Calculated properties

2H-NbSe2; DFT (r2SCAN); formation energy: -1.01 eV/atom